Calculated properties

[rev-vdW-DF2] OH-terminated α-cristobalite SiO2(101) with 4.9 single Si-OH groups per nm², band of the C-C stretch of CH bonded to two C and Hf (mixed with the bend of CH bonded to two C and Hf; C-C stretch of CH3 bonded to C; the 3rd highest in wavenumber of 3 such; 2 modes per cell) at the reacting site after the step O-H* + Hf(MeCp)2Me(OMe) → O-Hf(MeCp)2Me* + MeOH, cell covering 1.6 square nanometres (remark: not checked against measurements; the product may have lower forms): infrared intensity I⊥ (per cell, field perpendicular to the surface plane) = 0.0 km/mol